Calculated properties

* gaseous AlMe2(NEtMe), name: (ethylmethylamido)dimethylaluminium: ωB97M-V//ωB97X-D3(BJ) contribution of nitrogen 2p atomic orbitals to the molecular orbital that loses an electron on vertical ionization 70 %, contribution of hydrogen 1s atomic orbitals to the molecular orbital that loses an electron on vertical ionization 14 %, contribution of carbon 2p atomic orbitals to the molecular orbital that loses an electron on vertical ionization 7 %, contribution of aluminum 3p atomic orbitals to the molecular orbital that loses an electron on vertical ionization 6 %, RMS radius of the vertically ionized orbital 1.5 Å
* rhombohedral aluminum(III) oxide (Al2O3) in R-3c, corundum-type structure, in biaxial tension in (0001), equal strains in the plane, free along its normal: r²SCAN (remark: past the first instability in r2SCAN) separation of the aluminum–oxygen neighbours most extended by the load when biaxially strained by 21% 2.251 Å, separation of the aluminum–oxygen neighbours most extended by the load when biaxially strained by 22% 2.278 Å
* 2H-WSe2 (P63/mmc) with Ta on 4.17% of the W sites (6.7×10²⁰ cm⁻³), bulk layered crystal, periodic array of neutral dopants, at the undoped r2SCAN+rVV10 lattice, no spin-orbit coupling: TASK on r²SCAN+rVV10 geometries (remark: not checked against measurements; the sampled k-points may miss some valleys) energy difference between the valence band edge and the Fermi level (Ev − EF) 0.262 eV, Fermi level position below the conduction band minimum 1.611 eV
* BuSH adsorbed on bare W(110), coverage 0.88 per nm², intact: vdW-DF2 (remark: at best metastable, as a reacted form is lower in r2SCAN+rVV10) minimum S-W distance between adsorbate S and surface W 2.53 Å
* gas-phase reaction Si(NSi2H6)(OMe)3 → Si(OMe)3 + NSi2H6, NSi2H6: disilylamido: a collision-limit estimate on CCSD(T)//PBE0-D3(BJ) (remark: not checked against measurements) log10 of the upper limit to the high-pressure-limit rate constant (s⁻¹) at 200 °C -37.1, log10 of the upper limit to the high-pressure-limit rate constant (s⁻¹) at 300 °C -27.1, log10 of the upper limit to the high-pressure-limit rate constant (s⁻¹) at 400 °C -20.1
* H-terminated Si0.75Ge0.25(001)-(2×1) apart from the reaction site, reaction Si2H6(g) → SiH3* + SiH3* (dissociative adsorption) at the two atoms of one dimer (bare Si and bare Si), 2.41 nm² cell: transition-state theory on HSE06-D3(BJ)//r²SCAN+rVV10 with a CCSD(T) cluster correction (remark: r2SCAN+rVV10 missed its lab check on barriers; one random arrangement of the alloy) log10 of the reaction rate per free site in s⁻¹ from the gas at 1 Torr and 400 °C 0.6, log10 of the reaction rate per free site in s⁻¹ from the gas at 1 Torr and 600 °C 0.9, log10 of the reaction rate per free site in s⁻¹ from the gas at 1 Torr and 800 °C 1.1, log10 of the reaction rate per free site in s⁻¹ from the gas at 1 Torr and 1000 °C 1.3, log10(k/s⁻¹) from the adsorbed state at 400 °C 8.7, log10(k/s⁻¹) from the adsorbed state at 600 °C 9.5
* the 180° domain wall on (10-10) in wurtzite Al0.750Mg0.167Ta0.083N, the zigzag inversion boundary IDB*, one random arrangement of 216 sites: LDA on r²SCAN+rVV10 geometries (remark: not checked against measurements) EDW 189 mJ/m², average domain wall migration barrier per unit area for a one-step advance of a flat wall 308 mJ/m²
* Mg solute at the Σ5(210)[001] STGB in fcc Rh, one solute atom per 0.81 nm²: PBEsol (remark: only its sign in r2SCAN was checked against measurements) solute-induced change in the work of separation per solute atom in the Rice-Wang model, lowest-energy site on either fracture surface (negative = embrittling) -0.94 eV
* InGaZnO4 in a low-density amorphous state at 4.75 g/cm³, O atom (bonded to 1 In, 1 Ga and 1 Zn; 3.83 Å from the defect) at interstitial H (charge +1; as a hydroxyl; nearest metals Ga at 2.4 Å, Zn at 2.6 Å, Ga at 3.2 Å, In at 3.2 Å and Ga at 3.4 Å): HSE06 on r²SCAN geometries (remark: such values missed their lab check; a learned potential made the glass; includes a lasting rearrangement of the glass) ¹⁷O quadrupole coupling C_Q (eQV_zz/h) 5.33 MHz
* OH-terminated amorphous SiO2 (4.1 OH nm⁻²), reaction [C2H3O2]* + Mo(CO)6 → [C2H3O2]Mo(CO)5* + CO at a full inhibitor layer of acetic acid (bound by AcOH + OH* → C2H3O2* + H2O; 3.4 per nm²), 1.45 nm² cell: optB88-vdW//r²SCAN+rVV10 (remark: not checked against measurements; from a constrained structure, not a true saddle; one patch of a glass that a learned potential made; the slab has a lower form) ETS relative to the separated reactants 0.56 eV, ETS − EIS, with the adsorbed state as initial state (IS) 1.40 eV
* gas-phase ligand exchange Pt(MeCp)(CH3)3 + SiH2Cl2 → PtH(MeCp)(CH3)2 + SiHCl2CH3: ωB97M-V//ωB97X-D3(BJ) (remark: not checked against measurements; part of the path wasn't followed, so the barrier may be higher) enthalpic barrier at 298 K from infinitely separated reactants along the singlet reaction path 148.3 kJ/mol
* a-In–Ga–Zn–O with cation ratio In:Ga:Zn = 5:1:6, O atom (neighbours Zn at 1.95 Å (which has 4 O), Zn at 1.98 Å (4 O), Zn at 2.04 Å (5 O), In at 2.21 Å (4 O); 3.39 Å from the defect) at an O vacancy (charge +1; the missing O was bonded to 1 In, 1 Ga and 2 Zn; nearest metals Ga at 1.9 Å, In at 2.0 Å, Zn at 2.0 Å, Zn at 2.8 Å and Zn at 2.9 Å): r²SCAN (remark: not checked against measurements; a learned potential made the glass; it may ionize in a larger cell; this form is never the stable one in HSE06) ¹⁷O Fermi contact term -39.1 MHz, principal value of A(¹⁷O) with the smallest magnitude -30.6 MHz, oxygen-17 principal hyperfine parameter A of intermediate magnitude -31.1 MHz, largest-magnitude ¹⁷O A-tensor principal component -55.7 MHz
* ThCr2Si2-type Ir2YSi2: TASK (remark: not checked against measurements) areal ballistic conductance for transport normal to the (001) plane 0.528 ×10¹⁵ S/m², areal ballistic conductance for transport normal to the (100) plane 0.385 ×10¹⁵ S/m², areal ballistic conductance for transport normal to the (110) plane 0.366 ×10¹⁵ S/m², areal ballistic conductance for transport normal to the (101) plane 0.409 ×10¹⁵ S/m², areal ballistic conductance for transport normal to the (111) plane 0.390 ×10¹⁵ S/m², average Sharvin conductance per unit area over all plane orientations 0.435 ×10¹⁵ S/m²
* zinc-blende gallium(III) antimonide, C_Sb: r²SCAN+rVV10 with HSE06 band edges + a hydrogenic model with r²SCAN's band mass (remark: an unsure finite-size correction; spin-orbit coupling matters here, and is left out; this method missed its lab check) (0/-1) CTL above the VBM 0.02 eV, (0/-1) CTL below the CBM 0.86 eV
* AlCl3 adsorbed on Si(111) with monolayer OH termination of the top Si atoms, coverage 0.87 per nm², intact: HSE06-D3//r²SCAN+rVV10 (remark: not checked against measurements; an idealized termination) adsorption energy referenced to half a gas-phase Al2Cl6 molecule -1.27 eV
* surface reaction CH3CO_ads → CH2CO_ads + H_ads on single-crystal Ir(211): harmonic transition-state theory on optB88-vdW//rev-vdW-DF2 (remark: the same calculation in rev-vdW-DF2 missed its lab check on barriers) log10 of the forward rate constant in s⁻¹ at 200 °C 2.3, log10 of the forward rate constant in s⁻¹ at 300 °C 4.1, log10 of the forward rate constant in s⁻¹ at 400 °C 5.4, base-10 logarithm of the per-site reverse rate constant in s⁻¹ at 300 °C and unit coverages 3.7
* (Zn, Si)-codoped w-Al0.67Sc0.33N with Zn on 8.33% and Si on 8.33% of cation sites, stress-free, one quasi-random Al24Sc16Si4Zn4N48 cell, single domain: r²SCAN (remark: not checked against measurements) stiffness matrix element C11 299 GPa, stiffness matrix element C12 142 GPa, stiffness matrix element C13 128 GPa, stiffness matrix element C33 212 GPa, stiffness matrix element C44 93 GPa
* gaseous SbHBr2⁺, doublet, rearranged, cation of: dibromohydridoantimony: ωB97X-D3(BJ) Sb partial atomic charge (Hirshfeld) 0.56 e, H partial atomic charge (Hirshfeld) 0.17 e, least positive bromine partial atomic charge (Hirshfeld) 0.03 e, most positive stockholder (Hirshfeld) charge of any Br atom 0.24 e, Hirshfeld spin on Sb 0.84, Hirshfeld spin on H 0.01
* reaction Co(CH3C(O)CHC(CH2)O)(acac)2* → Co(acac)2* + CH3C(O)CHC(CH2)O* on Si-terminated CoSi2(111), acac: acetylacetonate: r²SCAN+rVV10//rev-vdW-DF2 (remark: the same calculation in rev-vdW-DF2 missed its lab check; no saddle, as the path falls straight to the products; the top lies below the separated reactants or products) energy of the highest point on the proposed path relative to the adsorbed reactant -0.43 eV
* bare NiAl(110), O atom (bonded to C; O-C 1.15 Å; one of 2 alike) of intact adsorbed Co(CO)3(NO), coverage 1.08 per nm²: r²SCAN ΔSCF on r²SCAN+rVV10 geometries (remark: its lab check passed, but had no case like this) O 1s core-level binding energy (CLBE, Fermi-level reference, aligned to one measured peak) 532.46 eV
* monoclinic HfO2 (P21/c) containing Mo substituents at 6.25% of cation sites, with charge neutrality kept by cation vacancies at 3.12% of cation sites, stress-free, one quasi-random Hf29Mo2O64 cell: r²SCAN+rVV10 mean static dielectric constant at fixed strain 18.4, smallest eigenvalue of the static εr tensor at zero strain change 15.8, intermediate principal low-frequency dielectric constant at constant strain, ionic plus electronic 19.3, ε_max^S (static, largest principal value) 20.0
* H:InP(001)-2×2, reaction Zn(C2H5)2(g) + H* → ZnC2H5* + C2H6(g) (exchange with a surface group; the molecule's C atom bonds to the surface group's H atom, and the rest of the molecule stays on the surface) at a surface P atom, one H on each dimer, 1.39 nm² cell: HSE06-D3(BJ)//r²SCAN+rVV10 (remark: not checked against measurements) surface reaction barrier from the adsorbed reactant, E_act 1.04 eV, ETS relative to separated reactants 0.15 eV, reverse barrier from the adsorbed products 1.93 eV, overall reaction barrier, maximum energy rise from any state to a subsequent state, including product desorption 1.04 eV
* rhombohedral vanadium trichloride (VCl3) in R-3: rev-vdW-DF2 (remark: not checked against measurements; has imaginary modes; open d shells are described poorly without a U) harmonic-phonon reaction enthalpy for formation from solid V and Cl2 gas (298 K, 1 bar) -1.406 eV/atom
* C-type yttrium sesquioxide, Sn_Y, charge -1, on the Y site with 6 O at 2.28 Å, atom: Y with 6 O at 2.17 to 2.39 Å, 3.6 Å from the defect: r²SCAN net Bader charge on Y in the ground state 2.19 e, Y Bader charge variation ΔQ with respect to the perfect lattice -0.01 e